According to binary-encounter-Bethe (BEB) theory on G0W0 levels//ωB97X-D3(BJ), gaseous YH2(NH2) (name: amidodihydridoyttrium) (remark: not checked against measurements) has a total cross section for ionization by electron impact at 70 eV of 9.25 Å², a total cross section for ionization by electron impact at 100 eV of 8.72 Å², a total cross section for ionization by electron impact at 200 eV of 6.68 Å², a total cross section for ionization by electron impact at 500 eV of 3.83 Å² and a total cross section for ionization by electron impact at 1000 eV of 2.30 Å².
At the binary-encounter-Bethe (BEB) theory on G0W0 levels//ωB97X-D3(BJ) level, gaseous Hf(iPr)(OMe)3 (name: isopropyltrimethoxohafnium) (remark: not checked against measurements) shows a total cross section for ionization by electron impact at 70 eV of 29.0 Å², a total cross section for ionization by electron impact at 100 eV of 28.4 Å², a total cross section for ionization by electron impact at 200 eV of 22.8 Å², a total cross section for ionization by electron impact at 500 eV of 13.5 Å² and a total cross section for ionization by electron impact at 1000 eV of 8.23 Å².
At the binary-encounter-Bethe (BEB) theory on G0W0 levels//ωB97X-D3(BJ) level, gaseous GeMe3(NH2) (name: aminotrimethylgermane) (remark: not checked against measurements) shows a total cross section for ionization by electron impact at 70 eV of 16.3 Å², a total cross section for ionization by electron impact at 100 eV of 15.6 Å², a total cross section for ionization by electron impact at 200 eV of 12.1 Å², a total cross section for ionization by electron impact at 500 eV of 6.97 Å² and a total cross section for ionization by electron impact at 1000 eV of 4.19 Å².
According to binary-encounter-Bethe (BEB) theory on G0W0 levels//ωB97X-D3(BJ), gaseous ZnMeI (name: iodo(methyl)zinc) (remark: not checked against measurements) has a total cross section for ionization by electron impact at 70 eV of 11.7 Å², a total cross section for ionization by electron impact at 100 eV of 11.1 Å², a total cross section for ionization by electron impact at 200 eV of 8.78 Å², a total cross section for ionization by electron impact at 500 eV of 5.34 Å² and a total cross section for ionization by electron impact at 1000 eV of 3.34 Å².
According to binary-encounter-Bethe (BEB) theory on G0W0 levels//ωB97X-D3(BJ), gaseous WCl5(py) (name: pentachloro(pyridine)tungsten) (remark: not checked against measurements) has a total cross section for ionization by electron impact at 70 eV of 36.0 Å², a total cross section for ionization by electron impact at 100 eV of 34.6 Å², a total cross section for ionization by electron impact at 200 eV of 26.9 Å², a total cross section for ionization by electron impact at 500 eV of 15.6 Å² and a total cross section for ionization by electron impact at 1000 eV of 9.36 Å².
According to binary-encounter-Bethe (BEB) theory on G0W0 levels//ωB97X-D3(BJ), gaseous Ge(SH)4 (name: tetrakis(sulfanyl)germane) (remark: not checked against measurements) has a total cross section for ionization by electron impact at 70 eV of 20.2 Å², a total cross section for ionization by electron impact at 100 eV of 18.7 Å², a total cross section for ionization by electron impact at 200 eV of 13.8 Å², a total cross section for ionization by electron impact at 500 eV of 7.65 Å² and a total cross section for ionization by electron impact at 1000 eV of 4.53 Å².
At the binary-encounter-Bethe (BEB) theory on G0W0 levels//ωB97X-D3(BJ) level, gaseous TaOCl2 (name: dichlorooxotantalum) (remark: not checked against measurements) shows a total cross section for ionization by electron impact at 70 eV of 12.5 Å², a total cross section for ionization by electron impact at 100 eV of 12.1 Å², a total cross section for ionization by electron impact at 200 eV of 9.68 Å², a total cross section for ionization by electron impact at 500 eV of 5.70 Å² and a total cross section for ionization by electron impact at 1000 eV of 3.46 Å².
At the binary-encounter-Bethe (BEB) theory on Hartree-Fock orbitals with an ωB97M-V threshold level, gaseous Nb(tBu)F4 (name: (tert-butyl)tetrafluoroniobium) (remark: not checked against measurements) shows a total cross section for ionization by electron impact at 70 eV of 15.9 Å², a total cross section for ionization by electron impact at 100 eV of 16.5 Å², a total cross section for ionization by electron impact at 200 eV of 14.3 Å², a total cross section for ionization by electron impact at 500 eV of 9.01 Å² and a total cross section for ionization by electron impact at 1000 eV of 5.63 Å².
At the binary-encounter-Bethe (BEB) theory on G0W0 levels//ωB97X-D3(BJ) level, gaseous Ni(MeCp)(OH) (name: hydroxo(methylcyclopentadienyl)nickel) (remark: not checked against measurements) shows a total cross section for ionization by electron impact at 70 eV of 19.5 Å², a total cross section for ionization by electron impact at 100 eV of 19.6 Å², a total cross section for ionization by electron impact at 200 eV of 16.6 Å², a total cross section for ionization by electron impact at 500 eV of 10.4 Å² and a total cross section for ionization by electron impact at 1000 eV of 6.49 Å².
At the binary-encounter-Bethe (BEB) theory on G0W0 levels//ωB97X-D3(BJ) level, gaseous PtCp(OH) (name: (cyclopentadienyl)(hydroxo)platinum) (remark: not checked against measurements) shows a total cross section for ionization by electron impact at 70 eV of 21.4 Å², a total cross section for ionization by electron impact at 100 eV of 20.9 Å², a total cross section for ionization by electron impact at 200 eV of 16.8 Å², a total cross section for ionization by electron impact at 500 eV of 9.98 Å² and a total cross section for ionization by electron impact at 1000 eV of 6.08 Å².
At the binary-encounter-Bethe (BEB) theory on G0W0 levels//ωB97X-D3(BJ) level, gaseous MoCl3Br (name: bromotrichloromolybdenum) (remark: not checked against measurements) shows a total cross section for ionization by electron impact at 70 eV of 19.1 Å², a total cross section for ionization by electron impact at 100 eV of 18.3 Å², a total cross section for ionization by electron impact at 200 eV of 14.1 Å², a total cross section for ionization by electron impact at 500 eV of 8.08 Å² and a total cross section for ionization by electron impact at 1000 eV of 4.85 Å².
At the binary-encounter-Bethe (BEB) theory on G0W0 levels//ωB97X-D3(BJ) level, gaseous Ti(NH2)4 (name: tetraamidotitanium) (remark: not checked against measurements) shows a total cross section for ionization by electron impact at 70 eV of 16.2 Å², a total cross section for ionization by electron impact at 100 eV of 15.9 Å², a total cross section for ionization by electron impact at 200 eV of 12.8 Å², a total cross section for ionization by electron impact at 500 eV of 7.61 Å² and a total cross section for ionization by electron impact at 1000 eV of 4.63 Å².
At the binary-encounter-Bethe (BEB) theory on G0W0 levels//ωB97X-D3(BJ) level, gaseous SiH2I2 (name: diiodosilane) (remark: not checked against measurements) shows a total cross section for ionization by electron impact at 70 eV of 14.8 Å², a total cross section for ionization by electron impact at 100 eV of 13.4 Å², a total cross section for ionization by electron impact at 200 eV of 9.66 Å², a total cross section for ionization by electron impact at 500 eV of 5.25 Å² and a total cross section for ionization by electron impact at 1000 eV of 3.08 Å².
According to binary-encounter-Bethe (BEB) theory on G0W0 levels//ωB97X-D3(BJ), gaseous TiCl3(hmds) (name: (bis(trimethylsilyl)amido)trichlorotitanium) (remark: not checked against measurements) has a total cross section for ionization by electron impact at 70 eV of 41.4 Å², a total cross section for ionization by electron impact at 100 eV of 39.8 Å², a total cross section for ionization by electron impact at 200 eV of 30.9 Å², a total cross section for ionization by electron impact at 500 eV of 17.8 Å² and a total cross section for ionization by electron impact at 1000 eV of 10.7 Å².
According to binary-encounter-Bethe (BEB) theory on G0W0 levels//ωB97X-D3(BJ), gaseous AgI (name: silver monoiodide) (remark: not checked against measurements) has a total cross section for ionization by electron impact at 70 eV of 11.7 Å², a total cross section for ionization by electron impact at 100 eV of 11.0 Å², a total cross section for ionization by electron impact at 200 eV of 8.56 Å², a total cross section for ionization by electron impact at 500 eV of 5.03 Å² and a total cross section for ionization by electron impact at 1000 eV of 3.06 Å².
At the binary-encounter-Bethe (BEB) theory on G0W0 levels//ωB97X-D3(BJ) level, gaseous SeCl2 (name: selenium dichloride) (remark: not checked against measurements) shows a total cross section for ionization by electron impact at 70 eV of 11.0 Å², a total cross section for ionization by electron impact at 100 eV of 10.4 Å², a total cross section for ionization by electron impact at 200 eV of 7.86 Å², a total cross section for ionization by electron impact at 500 eV of 4.42 Å² and a total cross section for ionization by electron impact at 1000 eV of 2.63 Å².
At the binary-encounter-Bethe (BEB) theory on G0W0 levels//ωB97X-D3(BJ) level, gaseous SiCl2(CO) (name: carbonyldichlorosilicon) (remark: not checked against measurements) shows a total cross section for ionization by electron impact at 70 eV of 13.1 Å², a total cross section for ionization by electron impact at 100 eV of 12.6 Å², a total cross section for ionization by electron impact at 200 eV of 9.75 Å², a total cross section for ionization by electron impact at 500 eV of 5.62 Å² and a total cross section for ionization by electron impact at 1000 eV of 3.38 Å².
At the binary-encounter-Bethe (BEB) theory on G0W0 levels//ωB97X-D3(BJ) level, gaseous MoO2S (name: dioxosulfidomolybdenum) (remark: not checked against measurements) shows a total cross section for ionization by electron impact at 70 eV of 11.6 Å², a total cross section for ionization by electron impact at 100 eV of 11.4 Å², a total cross section for ionization by electron impact at 200 eV of 9.26 Å², a total cross section for ionization by electron impact at 500 eV of 5.56 Å² and a total cross section for ionization by electron impact at 1000 eV of 3.40 Å².
According to binary-encounter-Bethe (BEB) theory on G0W0 levels//ωB97X-D3(BJ), gaseous Fe(C2H4)(CO)4 (name: tetracarbonyl(ethylene)iron) (remark: not checked against measurements) has a total cross section for ionization by electron impact at 70 eV of 20.9 Å², a total cross section for ionization by electron impact at 100 eV of 21.4 Å², a total cross section for ionization by electron impact at 200 eV of 18.4 Å², a total cross section for ionization by electron impact at 500 eV of 11.6 Å² and a total cross section for ionization by electron impact at 1000 eV of 7.24 Å².
At the binary-encounter-Bethe (BEB) theory on G0W0 levels//ωB97X-D3(BJ) level, gaseous ReCl4 (name: rhenium tetrachloride) (remark: not checked against measurements) shows a total cross section for ionization by electron impact at 70 eV of 18.9 Å², a total cross section for ionization by electron impact at 100 eV of 18.1 Å², a total cross section for ionization by electron impact at 200 eV of 14.0 Å², a total cross section for ionization by electron impact at 500 eV of 8.08 Å² and a total cross section for ionization by electron impact at 1000 eV of 4.86 Å².
At the binary-encounter-Bethe (BEB) theory on G0W0 levels//ωB97X-D3(BJ) level, gaseous SnF(dmamp) (name: (1-dimethylamino-2-methyl-2-propoxo)fluorotin) (remark: not checked against measurements) shows a total cross section for ionization by electron impact at 70 eV of 26.0 Å², a total cross section for ionization by electron impact at 100 eV of 25.5 Å², a total cross section for ionization by electron impact at 200 eV of 20.6 Å², a total cross section for ionization by electron impact at 500 eV of 12.2 Å² and a total cross section for ionization by electron impact at 1000 eV of 7.43 Å².
According to binary-encounter-Bethe (BEB) theory on G0W0 levels//ωB97X-D3(BJ), gaseous Te(OMe) (name: methoxotellurium) (remark: not checked against measurements) has a total cross section for ionization by electron impact at 70 eV of 10.2 Å², a total cross section for ionization by electron impact at 100 eV of 9.65 Å², a total cross section for ionization by electron impact at 200 eV of 7.43 Å², a total cross section for ionization by electron impact at 500 eV of 4.27 Å² and a total cross section for ionization by electron impact at 1000 eV of 2.57 Å².
At the binary-encounter-Bethe (BEB) theory on G0W0 levels//ωB97X-D3(BJ) level, gaseous TeH(SiMe3) (name: hydrido(trimethylsilyl)tellurium) (remark: not checked against measurements) shows a total cross section for ionization by electron impact at 70 eV of 19.4 Å², a total cross section for ionization by electron impact at 100 eV of 18.1 Å², a total cross section for ionization by electron impact at 200 eV of 13.5 Å², a total cross section for ionization by electron impact at 500 eV of 7.56 Å² and a total cross section for ionization by electron impact at 1000 eV of 4.50 Å².
According to binary-encounter-Bethe (BEB) theory on G0W0 levels//ωB97X-D3(BJ), gaseous SiBr2 (name: dibromosilylene) (remark: not checked against measurements) has a total cross section for ionization by electron impact at 70 eV of 12.1 Å², a total cross section for ionization by electron impact at 100 eV of 11.1 Å², a total cross section for ionization by electron impact at 200 eV of 8.13 Å², a total cross section for ionization by electron impact at 500 eV of 4.47 Å² and a total cross section for ionization by electron impact at 1000 eV of 2.64 Å².